First-principles data

## rupture of the Si–Cl bond in SiH3-Cl by hydrolysis in aqueous medium with HF as promoter, microsolvated by 3 extra waters, 1 mol/L etchant, associative route
r2SCAN-D4/SMD//B3LYP-D4 results
remark: this method missed its lab check
Gibbs energy of the reactant complex relative to the separated reactants (25 °C): 21.4 kJ/mol
Gibbs energy of the intermediate relative to the separated reactants (adduct, 25 °C): 22.9 kJ/mol
Gibbs energy of the second transition state relative to the separated reactants (Si-Cl breaks and 4 H transfers, 25 °C): 22.9 kJ/mol
Gibbs energy of the product complex relative to the separated reactants (25 °C): -5.9 kJ/mol

## dehydrated amorphous SiO2 with strained, exposed Si sites and 1.4 free OH/nm², reacted ZrCp(NMe2)3 (split into C9H17N2Zr (on O) and C2H6N (on Si)), adsorbed at an areal density of 0.69/nm²
r2SCAN on r2SCAN+rVV10 geometries results
remark: one small patch, and a learned potential made the glass; the surface is metastable, as it has a lower form; other products may be lower
shift of the vacuum level by the adsorbate (relative to the adsorbate-free surface): -0.69 eV

## interfacial diffusion of O along the Ti-terminated Cu(111)–TiN(111) coincidence boundary, 4:3 supercell match, relative rotation 30°, with the strain (-2.4% and -2.4%) applied to TiN
RPBE results
remark: the same calculation in r2SCAN missed its lab check; an idealized interface
segregation energy from its most stable site in bulk Cu (negative if bound): -2.86 eV

## a-In-Ga-O (In:Ga = 2:1) containing an H_i defect, 180-atom model no. 6
DFT-HSE06 results
remark: a learned potential made the glass; the activation energy is too high, to judge by measurements
long-range migration barrier from the deepest site (charge +1): 1.48 eV

## gaseous triisobutylaluminium (Al(iBu)3), C atom (bonded to 2 H, C and Al; one of 3 alike), free molecule
PBEsol ΔSCF on r2SCAN+rVV10 geometries results
remark: its lab check passed, but lacked some of these elements
core-level C 1s binding energy (from the vacuum level, calibrated to one measured line): 289.06 eV
core-level C 1s binding-energy shift (relative to C bonded to 4 H in gaseous CH4): -1.78 eV

## gaseous Sn(CF3)⁻, triplet, anion of: (trifluoromethyl)tin
ωB97M-V//ωB97X-D3(BJ) results
remark: the singlet is spin-contaminated, so the true gap is probably about twice this
electronic energy of the singlet relative to the triplet: 0.18 eV

## amorphous Si3N4 film surface with NH2 and NH site densities of 4.3 and 4.3 nm⁻², respectively, reaction N-H* + HfCpCl3 → N-Hf(C5H5)Cl2* + HCl (HfCpCl3 = trichloro(cyclopentadienyl)hafnium), surface cell area 1.16 nm²
optB88-vdW//r2SCAN+rVV10 results
remark: r2SCAN+rVV10 missed its lab check on barriers; its edge-sharing tetrahedra may be unusually reactive; one patch of a glass that a learned potential made; the slab has a lower form
activation barrier (from the adsorbed state): 0.83 eV
transition-state energy (relative to the separated reactants): -0.66 eV
largest barrier from a minimum on the path itself: 0.96 eV

## Si–N bond cleavage in Si(NH2)3-NHCH3 (a cluster model of SiCN) by F⁻ in aqueous solution, microsolvated by 3 extra waters, 1 mol/L etchant, associative route
DLPNO-CCSD(T)/CBS//B3LYP-D4 plus ωB97M-V/SMD solvation results
remark: this method missed its lab check; the change with temperature is unreliable; ωB97M-V's Si-N barriers are far below those from measured etch rates
log10 of the Eyring rate per bond in s⁻¹ (80 °C, 1 mol/L of etchant): -0.8

## CHC(O)CHC(C)O(ads) → CC(O)CHC(C)O(ads) + H(ads) on the Mo(111) surface
harmonic transition-state theory on optB88-vdW//rev-vdW-DF2 results
remark: the same calculation in rev-vdW-DF2 missed its lab check on barriers
log10 of the forward rate constant in s⁻¹ (200 °C): 3.9
log10 of the forward rate constant in s⁻¹ (300 °C): 5.6
log10 of the forward rate constant in s⁻¹ (400 °C): 6.8
log10 of the backward rate constant in s⁻¹ (300 °C, per site at unit coverages): 5.9

## reaction Ta(N(CH3)2)2* → Ta(N(CH3)2)* + N(CH3)2* on N-terminated ε-TaN(10-11)
harmonic transition-state theory on RPBE//rev-vdW-DF2 results
log10 of the forward rate constant in s⁻¹ (200 °C): 1.6
log10 of the forward rate constant in s⁻¹ (300 °C): 3.5
log10 of the forward rate constant in s⁻¹ (400 °C): 4.8
log10 of the backward rate constant in s⁻¹ (300 °C, per site at unit coverages): 1.4

## slab model of the monoclinic HfO2 (-111) surface (P21/c, free-standing, 5 cation layers), 3 H2O adsorbed on each surface per 44 Å² cell
one-shot HSE06 on r2SCAN+rVV10 orbitals and geometries results
remark: not checked against measurements; sensitive to the arrangement of H
change in ionisation energy from the bare film (from the bulk band edge, mean of both faces): -1.20 eV

## non-crystalline TiO2 with 4.1 surface OH groups per square nanometer, reaction Ru(dmbd)(CO)3 → Ru(dmbd)(CO)2* + CO (Ru(dmbd)(CO)3 = tricarbonyl(2,3-dimethylbutadiene)ruthenium), surface cell area 1.46 nm²
HSE06-D3(BJ)//r2SCAN+rVV10 results
remark: r2SCAN+rVV10 missed its lab check on barriers; one patch of a glass that a learned potential made
activation barrier (from the adsorbed state): 1.87 eV
transition-state energy (relative to the separated reactants): 0.67 eV

## sinoite (disilicon dinitride oxide), H_i–H_i center, charge 0, Cs symmetry, local vibrational mode: the only one, mainly a stretch of H-H
DFT-r2SCAN results
anharmonic fundamental wavenumber (along this mode alone): 4277 cm-1
anharmonic first-overtone wavenumber: 8342 cm-1
anharmonic fundamental wavenumber (with D in place of both H): 3070 cm-1
anharmonic H/D wavenumber ratio: 1.393
anharmonic change of the wavenumber (from the harmonic one): -4.6 %

## single Ni atom on free-standing graphene with a mono-H-terminated divacancy (4 rim atoms, one H each)
RPBE on r2SCAN+rVV10 geometries results
remark: the same calculation in r2SCAN+rVV10 missed its lab check
binding energy (at its deepest site, against the free atom, positive if bound): 1.44 eV
energy relative to the free atom (at the transition state for passing through): -0.81 eV
energy relative to an adatom on the pristine sheet (at its deepest site): -0.69 eV
energy relative to an adatom on the pristine sheet (at the transition state for passing through): -0.06 eV

## an adatom of H on free-standing monolayer GeSe (puckered)
DFT-HSE06 results
highest stable charge: 1 e
lowest stable charge: -1 e

## Ru interstitial in a-SiBCN with 8% H, net charge -1, Fermi energy at midgap, cell average over ground-state sites
DFT-r2SCAN results
remark: not checked against measurements; the glass is a bond-switching model; the guest binds to a flaw of the glass in some cells; the glass settled further in some cells
solution energy (against bulk Ru): 1.54 eV
solution energy (against a free Ru atom): -4.73 eV

## polar dissociation of an isolated Ni(C2H4)(CO)2 molecule to Ni(CO)2⁻ and C2H4⁺ by electron impact
r2SCAN-D4//ωB97X-D3(BJ) results
remark: not checked against measurements; the double hybrid and the other functionals disagree
thermochemical threshold energy at 0 K: 11.03 eV

## gas-phase reaction PbEt2 → PbHEt + C2H4
transition-state theory on ωB97M-V//PBE0-D3(BJ) results
remark: not checked against measurements; the saddle lies below the separated products
log10 of the high-pressure rate constant in s⁻¹ (200 °C): 1.6
log10 of the high-pressure rate constant in s⁻¹ (300 °C): 3.6
log10 of the high-pressure rate constant in s⁻¹ (400 °C): 5.1

## clean Cu(111), reaction [I]* + HfCl4 → Cl* + [I]HfCl3 at a full inhibitor layer of iodoethane (bound by EtI → C2H5* + I*; 2.7 per nm²), surface cell area 1.48 nm²
rev-vdW-DF2//r2SCAN+rVV10 results
remark: not checked against measurements; from a constrained structure, not a true saddle; the products lie above the transition state; the top may be a constrained point on the way into the layer
transition-state energy (relative to the separated reactants): -0.20 eV

## dimerized Si(100) (2×1) with a monolayer of H, one on each dimer atom, Al atom (in AlCl2; bonded to 2 Cl, and to Si of the surface) of the adsorbed product of the step Si-H* + AlCl3 → Si-AlCl2* + HCl, adsorbed at an areal density of 0.85/nm²
r2SCAN on r2SCAN+rVV10 geometries results
remark: the product may have lower forms
Bader charge of Al (ground state): 2.12 e
Bader charge of Al (with the core hole, counting its charge): 1.34 e
adsorbate's gain of Bader electrons with the core hole (which overstates the charge transfer): 1.33

## a-Al2O3 surface, F surface density 7.2 nm⁻², top Al atom (originally bonded to 2 O and 2 F) carrying 3 Cl (the surface has 3 F fewer), 1.11 nm² supercell
r2SCAN+rVV10 results
remark: a state may be metastable; one patch of a glass that a learned potential made; the surface is metastable, as it has a lower form
Bader charge of the Al atom: 2.50 e
total Bader charge of the ligands: -2.46 e
outward displacement of the Al atom: 0.91 Å
length of the Al atom's shortest bond to the surface: 1.82 Å
number of the Al atom's remaining bonds to the surface: 1

## Si–Si oxidation reaction between the HO2⁻ anion and the SiH(OH)2–SiH3 molecular cluster model of silicon in water, microsolvated by 3 additional H2O, c(etchant) = 1 mol/L, oxidation in multiple steps
PBE0-D3(BJ)/SMD//B3LYP-D4 results
remark: this method missed its lab check
Gibbs energy barrier at 25 °C (largest rise from the reactants or any minimum reached first): 35.8 kJ/mol
log10 of the Eyring rate per bond in s⁻¹ (25 °C, 1 mol/L of etchant): 6.5

## InGaZnO4 (amorphous, quench rate = 270 K/ps), In atom (bonded to 6 O; 2.37 Å from the defect) at an O vacancy (charge +2; the missing O was bonded to 3 In and 1 Zn; nearest metals In at 1.8 Å, Zn at 2.2 Å, In at 2.4 Å, In at 2.6 Å and Zn at 3.3 Å)
DFT-r2SCAN results
remark: such values missed their lab check, which had only other elements; a learned potential made the glass; includes a lasting rearrangement of the glass
quadrupole coupling C_Q of ¹¹⁵In: 307 MHz
field-gradient asymmetry η: 0.46

## substitutional Si on Ni sites at the Σ3 (112)[1-10] STGB in CsCl-structured NiAl, solute concentration per unit boundary area: 2.49 nm⁻²
PBEsol + Landauer transport results
remark: the same calculation in r2SCAN missed its lab check on pure metals' clean boundaries; the solute changed the boundary's structure; may not be converged
specific resistance added to the clean boundary's: 0.232 fΩ m²
specific resistance: 0.512 fΩ m²
mean electron reflection probability: 35.0 %
Landauer conductance per area: 0.6830 ×10¹⁵ S/m²

## lanthanum rhenium silicide LaRe2Si2 in Imma, relaxed using the r2SCAN functional, a the shortest axis and c the longest
DFT-PBEsol results
mean Fermi velocity: 3.89 ×10⁵ m/s

## wurtzite beryllium oxide in P63mc, P_Be center, +3 charge state, 1 × 10²⁰ defects per cm³, excluding phonon scattering by free carriers
r2SCAN + T-matrix and Boltzmann transport results
remark: this method missed its lab check on dopants that give free carriers; the defect's scattering is probably a little low
lattice thermal conductivity at 300 K (perpendicular to c): 143 W/(m K)
lattice thermal conductivity at 300 K (along c): 144 W/(m K)

## F⁻ + TaF4(C2H4)⁺ ion-pair channel of gas-phase TaF5(C2H4) under electron impact
B2GP-PLYP-D3(BJ)//ωB97X-D3(BJ) results
remark: not checked against measurements
thermochemical threshold energy at 0 K: 9.61 eV

## an extra K atom in amorphous Si3N4, Fermi level at mid-gap
PBEsol on r2SCAN geometries results
remark: not checked against measurements; a learned potential made the glass; the guest binds to a flaw of the glass in some cells
most stable charge state: 1 e

## interstitial H near the interface of amorphous SiO2 on amorphous InGaZnO4, 5.3 Å into the amorphous InGaZnO4 from interface 1, bonded to 1 O at charge +1, bonded to 1 Ga at charge -1, Fermi level at the VBM of amorphous InGaZnO4, against H2 molecules
HISS results
remark: one site in one model; not checked against measurements
formation energy (charge +1): -3.58 eV
formation energy (charge -1): 4.62 eV

## Si(OEt)4 adsorbed on bare MgO(100), coverage 0.71 per nm², intact
HSE06-D3//r2SCAN+rVV10 results
remark: not checked against measurements
adsorption energy (negative if bound): -2.61 eV

## gaseous GaI2, name: gallium diiodide
ωB97M-V//ωB97X-D3(BJ) results
I 5p share of the orbital emptied by vertical ionization: 48 %
Ga 4s share of the orbital emptied by vertical ionization: 30 %
Ga 4p share of the orbital emptied by vertical ionization: 17 %
share of the orbital emptied by vertical ionization that lies outside the free atoms' occupied shells: 5 %
root-mean-square radius of the orbital emptied by vertical ionization: 2.3 Å

## zinc-blende gallium phosphide, V_P center, charge -2, spin 1/2, about C2 symmetry, nucleus: P with 4 Ga at 2.34 to 2.41 Å, 2.41 Å from the atom with the most spin, mean of 2 alike
DD-PBE0 on HSE06 geometries results
remark: this charge is never the stable one; the isotropic part lacks core polarization
isotropic ³¹P hyperfine coupling a: 81.3 MHz
axial ³¹P hyperfine coupling b (A∥ = a + 2b): 10.2 MHz